Simulation summary

| Crystal | Symmetry | Theory | Remark | Result |
|---|---|---|---|---|
| Cd3STe2 | Imm2 | PBEsol | - | hole conductivity effective mass (directional harmonic mean) 0.146 m₀; G_Hill 14.97 GPa; Young's modulus E in the Hill approximation 40.60 GPa; polycrystalline Poisson's ratio ν (Hill average) 0.356; longitudinal sound velocity v_l (polycrystalline) 3.449 km s⁻¹ |
| cubic perovskite AgNiF3 | - | mBJ | doubtful | hole conductivity effective mass (directional harmonic mean) 7.888 m₀ |